Calculated properties

We ran linear response in r2SCAN on hexagonal hafnium vanadium boride (HfVB$_4$) (P6/mmm) and found that its electron-phonon coupling λ is 0.34. When Nb3Ni2Si (Fd-3m) is calculated with linear response in r2SCAN, the electron-phonon coupling λ is 0.68. When cubic rhodium silicide (RhSi$_2$) (Fm$\bar{3}$m) is calculated with linear response in PBEsol, the electron-phonon coupling λ is 0.75. We ran linear response in r2SCAN on trigonal calcium titanium nitride (CaTi$_2$N$_3$) (P$\bar{3}$m1) (spin-orbit: if heavy) and found that its electron-phonon coupling λ is 0.79. When rhombohedral scandium titanium nitride (Sc$_5$Ti$_3$N$_8$) (R$\bar{3}$m) is calculated with linear response in r2SCAN, the electron-phonon coupling λ is 0.38. When monoclinic zirconium tantalum carbide (Zr$_4$Ta$_2$C$_5$) (C2/m) is calculated with linear response in r2SCAN, the electron-phonon coupling λ is 0.33. We ran linear response in r2SCAN on orthorhombic Li-Cu-Zn compound Li$_2$Cu$_7$Zn$_3$ (Fmmm) and found that its electron-phonon coupling λ is 0.24. When ZrNbC2 (C2/m) (spin-orbit: if heavy) is calculated with linear response in r2SCAN, the electron-phonon coupling λ is 0.62. We ran linear response in r2SCAN on hexagonal yttrium germanide (Y$_5$Ge$_3$) (P6$_3$/mcm) and found that its electron-phonon coupling λ is 0.28. When rhombohedral zirconium indium carbide (Zr$_5$In$_2$C$_3$) (R$\bar{3}$m) is calculated with linear response in r2SCAN, the electron-phonon coupling λ is 0.204. We ran linear response in r2SCAN on orthorhombic zirconium boride (Zr$_2$B$_3$) (Cmcm) and found that its electron-phonon coupling λ is 0.33. We ran linear response in r2SCAN on monoclinic lanthanum aluminum germanide (La$_2$Al$_2$Ge$_3$) (C2/m) and found that its electron-phonon coupling λ is 0.61.